Computed values

| Crystal | Symmetry | Case | Method | Remark | Result |
|---|---|---|---|---|---|
| substrate-free Hf$_{0.5}$Zr$_{0.5}$O$_2$ film with a thickness of 8 cation layers, cut parallel to the (101) plane of the polar Pca21 crystal | - | polar axis c, Hf and Zr in alternate planes, with 1 × (O added as a peroxide) on each face per 37 Å² cell | HSE06 on r2SCAN+rVV10 geometries | not checked against measurements; it may have no barrier to the lower form; only metastable; the k-mesh can miss a band edge | ionisation potential at the positive polar surface 5.34 eV; IE of the P⁻ face 7.70 eV; E$_{vac}$ − E$_{CBM}$ at the positive polar face 1.83 eV; E$_{ea}$ (negatively polarised face) 4.19 eV; calculated VBM–CBM gap (counting any surface states) 3.51 eV |
| decomposition of surface-bound Ru(cyclo-CCHCHCHCH)(C$_2$H$_5$)(CO)$_2$ to adsorbed Ru(C$_2$H$_5$)(CO)$_2$ and adsorbed cyclo-CCHCHCHCH on ruthenium (10$\bar{1}$1) | - | - | harmonic transition-state theory on r2SCAN+rVV10//rev-vdW-DF2 | the same calculation in rev-vdW-DF2 missed its lab check on barriers | base-10 logarithm of the per-site reverse rate constant in s⁻¹ at 300 °C and unit coverages 4.9 |
| amorphous In-Ga oxide (In:Ga = 1:2) | - | Ga atom (bonded to 5 O at 1.84 to 2.07 Å), defect-free, quenched sample 4 | r2SCAN with semicore states | such values missed their lab check; a learned potential made the glass | ⁷¹Ga quadrupolar coupling constant C_Q -21.1 MHz |
| a-InGaZnO (In:Ga:Zn = 1:1:2) | - | Zn atom (bonded to 4 O; 3.21 Å from the defect) at an O vacancy holding two H (charge 0; as two H on metals; the missing O was bonded to 2 In and 2 Zn; nearest metals Zn at 1.8 Å, In at 2.2 Å, In at 2.4 Å, Zn at 2.6 Å and Ga at 3.3 Å) | LAK on r2SCAN geometries | such values missed their lab check; a learned potential made the glass | nuclear quadrupole coupling constant C_Q of ⁶⁷Zn -24.0 MHz |
| fluorinated monoclinic ZrO2(001), with 7.5 bridging F per nm² | - | recoil ejection of Zr from the surface, kick along the outward normal to the Zr atom, which has 4 Zr-O and 2 Zr-F bonds to the surface and lies 1.14 Å below the highest atom, 1.07 nm² cell at 0 K, one trajectory after a recoil of 13.94 eV, the departing fragment being the kicked atoms with any ligands that hung on them, less any that have broken away | r2SCAN molecular dynamics | - | sum of the atomic-sphere magnetic moments of the departing fragment at 141.26 fs 0.00 μ_B; sum of the atomic-sphere magnetic moments of the departing fragment at 186.18 fs 0.00 μ_B; sum of the atomic-sphere magnetic moments of the departing fragment at 235.54 fs 0.00 μ_B |
| alpha-Al2O3 | R-3c | Ge on Al's site next to Zn on Al's site, charge +1, spin 1/2, about C1 symmetry, nucleus: Al with 6 O at 1.85 to 1.95 Å, 1.86 Å from the atom with the most spin | r2SCAN on HSE06 geometries | the isotropic part lacks core polarization | ²⁷Al Fermi contact coupling A$_{iso}$ -9.58 MHz; ²⁷Al anisotropic hyperfine constant b (A∥ = a + 2b) -0.39 MHz |
| the reaction Al(CH3)3* → Al(CH3)2* + CH3* on Al-terminated Ni2Al3(10-11) | - | - | harmonic transition-state theory on r2SCAN+rVV10//rev-vdW-DF2 | the same calculation in rev-vdW-DF2 missed its lab check on barriers; the saddle has no imaginary mode on a rigid slab | 200 °C forward rate constant, log10(k/s⁻¹) 12.5; 300 °C forward rate constant, log10(k/s⁻¹) 12.5; 400 °C forward rate constant, log10(k/s⁻¹) 12.5; base-10 logarithm of the per-site reverse rate constant in s⁻¹ at 300 °C and unit coverages 6.6; reactive sticking coefficient at 300 °C (log10) 0.0 |
| β-Ga2O3 | C2/m | Sb on Ga's site, on the Ga site with 6 O neighbours at a mean 2.00 Å, net spin 1 μB at charge +1 and 0 μB at charge 0 | HSE06 | one charge is never the lowest (negative U); such barriers missed their lab check, and real ones can be far lower | electron capture barrier E$_b$ (classical, CCD, initial charge state q = +1) 0.01 eV; Marcus barrier for electron capture in charge state +1 0.01 eV |
| adsorbed Ag monomer on ML 1T-HfS$_2$ | - | - | rev-vdW-DF2 | the same calculation in r2SCAN+rVV10 missed its lab check on barriers | minimum activation energy for surface diffusion by hopping 0.155 eV |
| polar orthorhombic (Pca21) ZrO2 with In on 6.25% of the cation sites and compensating vacancies on 1.56% of the O sites | - | clamped to the polar phase's (001) plane at -2% biaxial strain, in its own lowest orientation, one quasi-random Zr30In2O63 cell | r2SCAN+rVV10 | - | volume per cation site 33.94 Å³; mean in-plane stress (tensile positive) -1.3 GPa |
| a-InGaZnO (In:Ga:Zn = 3:1:2) | - | O atom (neighbours Zn at 1.92 Å (which has 4 O), In at 2.03 Å (5 O), In at 2.11 Å (6 O)), defect-free, quenched sample 6, 1 eV broadening, energy scale calibrated to ZnO's measured peak | r2SCAN with a full core hole | such values missed their lab check; a learned potential made the glass | oxygen K-edge photoabsorption onset (defined by σ reaching 0.25 Mb) 531.46 eV; center of mass of the O K-edge XAS spectrum between 528 and 548 eV 538.17 eV; O K-edge NEXAFS peak position (1st of 3) 533.6 eV; energy of the 2nd of 3 maxima in the oxygen K-edge X-ray absorption spectrum 536.2 eV; position of the 3rd of 3 oxygen K-edge X-ray absorption peaks 546.5 eV |
| amorphous Si:H at 10 at.% H concentration (cell composition H$_{12}$Si$_{108}$) | - | reaction Si-H + CH3OH → Si-OCH3 + H2 of one molecule with one Si-H bond, at one 1.5 Å bond picked for a low transition state, with the attacked Si bonded to H at 1.50, Si at 2.32, Si at 2.36 and Si at 2.37 Å, and the leaving H to 1 Si | PBE0-D3(BJ) on r2SCAN+rVV10 geometries | barely checked against measurements; a learned potential made the glass; some cells of the glass have a lower form; probably about 0.2 eV too low, to judge by coupled cluster on molecules | TS energy (relative to the isolated molecule and bare glass) 1.25 eV |
| all-amorphous Al$_2$O$_3$-on-SiO$_2$ stack | - | O atom (bonded to 2 Al at 1.68 to 1.74 Å with an angle of 125°; 2.1 Å from the defect's centre; 1.7 Å into the amorphous Al2O3 from the interface) at an O vacancy (charge +2; 0.5 Å into the amorphous Al2O3 from the interface) in a stack | PBEsol ΔSCF on HSE06 geometries | atoms' shifts narrowly missed their lab check; one small model of the interface; includes a wider rearrangement of the stack | O 1s binding energy shift relative to the average inside the defect-free amorphous Al$_2$O$_3$ -0.96 eV; O 1s initial-state shift with respect to the average binding energy in the interior of the amorphous Al$_2$O$_3$ without the defect -0.85 eV; core-hole relaxation contribution to the O 1s chemical shift vs. the defect-free a-Al$_2$O$_3$ interior average -0.11 eV |
| Zn3 adsorbed on single-layer 1T-PtSe$_2$ | - | lowest heaped or upright form | r2SCAN+rVV10 | - | smallest Zn-Zn separation within the cluster 2.46 Å; distance to the nearest surface Se atom 2.60 Å; net Bader charge of the cluster 0.87 e; net spin magnetization of the cluster by Hirshfeld partitioning 0.0 μ_B; binding energy of the cluster to the surface, relative to the free cluster in the same frozen geometry (positive if bound) 1.65 eV |
| gaseous La(NEtMe)2(OH) | - | name: bis(ethylmethylamido)(hydroxo)lanthanum | B2GP-PLYP-D3(BJ)//ωB97X-D3(BJ) | not checked against measurements | vertical ionisation energy (VIE) 7.11 eV; adiabatic ionization energy 6.40 eV; vertical electron affinity (VEA) 0.23 eV; EA_adiab 0.37 eV; vertical photodetachment energy of the anion 0.54 eV |
| 4H-carborundum | - | B$_{\mathrm{C}}$-P$_{\mathrm{C}}$ complex, 4H polytype, charge +1, spin 1/2, on the quasi-cubic site of C and the quasi-cubic site of C, about C1 symmetry, nucleus: Si with 2 C at 1.84 to 1.85 Å, 1 B at 1.93 Å and 1 P at 2.17 Å, 1.93 Å from the atom with the most spin | DD-PBE0 on HSE06 geometries | the isotropic part lacks core polarization | isotropic hyperfine constant a(²⁹Si) -19.9 MHz; anisotropic ²⁹Si hyperfine constant b (A∥ = a + 2b) -8.12 MHz |
| aqueous [Ga(C3H4N2)2(OH)(H2O)3]²⁺ | - | octahedral, singlet, ligand bound by 2 ring N, protonated at ring N ×2; ligand, in any protonation state: pyrazole | ωB97M-V/SMD//B3LYP-D4 with 12 explicit outer waters | - | Σq_IAO(outer H2O) 0.42 e |
| tetragonal strontium titanium trioxide | - | Au$_{\mathrm{Ti}}$, charge -1, atom: O with 1 Ti at 1.95 Å, 1 Au at 2.01 Å and 4 Sr at 2.59 to 2.98 Å, 2.0 Å from the defect | r2SCAN ΔSCF | such values missed their lab check | oxygen 1s core-electron binding energy minus its value at the same site in the defect-free lattice 0.36 eV; O 1s binding energy minus its site-averaged value in the defect-free lattice 0.35 eV; O 1s initial-state CLS vs. the equivalent site in defect-free bulk 0.57 eV; final-state contribution to the O 1s core-level shift relative to the same site in the perfect crystal -0.21 eV |
| Al$_3$Sc (scandium trialuminide) | Pm$\bar{3}$m | freestanding 1.3-nm-thick (110)-oriented thin film, 9 atomic layers, both faces Al-terminated, with 4.2 H atoms/nm² adsorbed in an ordered layer on the top face | PBEsol on rescaled r2SCAN geometries | this method missed its lab check on elements' work functions | (Φ$_{top}$ + Φ$_{bottom}$)/2 4.07 eV |
| cubic SrTiO3 (Pm-3m) with Ta on 12.5% of the Ti sites (2.1×10²¹ cm⁻³) | - | periodic array of neutral dopants, at the undoped r2SCAN lattice, no spin-orbit coupling | TASK on r2SCAN geometries | not checked against measurements; forms that distort the whole host were lower | Fermi level relative to the conduction band minimum of the undoped host at the same electron concentration with a jellium background 0.210 eV |
| an extra N atom in amorphous Ta50C25N25 | - | mean over cells, no tunneling | PBEsol + harmonic transition-state theory on rescaled r2SCAN geometries and vibrations | not checked against measurements; a most stable site has a host atom moved to another place, and a lower one may have been missed; a cell of the glass isn't fully settled; the settled glass's own saddles weren't calculated, which makes the barrier unsure; leaves out a cell with no converged saddle; exchange with the host's own atoms wasn't searched, and may be easier; for H in metallic glasses such barriers are mostly above the measured ones; a learned potential made the glass; may be off by several orders of magnitude | common logarithm of the diffusion coefficient D (m² s⁻¹) at 25 °C -61.8; common logarithm of the diffusion coefficient D (m² s⁻¹) at 100 °C -50.7; common logarithm of the diffusion coefficient D (m² s⁻¹) at 400 °C -31.0 |
| hydroxylated m-HfO$_2$(001) slab with 7.6 bridge-bonded OH per nm² of surface | - | O atom (bonded to Ru, and to Hf of the surface) of intact adsorbed RuO4, coverage 0.95 per nm² | r2SCAN on r2SCAN+rVV10 geometries | - | atoms-in-molecules (AIM) charge on O in the ground state -0.70 e |
| reaction Ni(iPr-dad)2* → Ni(CH3CH(CH3)NCHCHNC(CH3)CH3)(iPr-dad)* + H* on Ni(111) | - | iPr-dad: 1,4-diisopropyl-1,4-diazabutadiene | RPBE//rev-vdW-DF2 | the barrier may be far too high, as the path may not begin at the reactant's lowest pose; the reactant is unbound in this method, so this means little | activation energy from the adsorbed reactant 0.92 eV |
| Co (cobalt metal) | Fm$\bar{3}$m | interstitial N paired with Mn substituting for Co, 108-site supercell, 3.96 Å apart, sharing 1 host neighbour, N beside 6 Co | r2SCAN | - | change in relaxation volume upon pair formation 0.2 Å³; maximum displacement d$_{max}$ of the host atoms 0.13 Å; Mn Bader charge 0.50 e; nearest Mn–Co separation 2.45 Å; off-center displacement of Mn 0.02 Å; N Bader charge -1.21 e |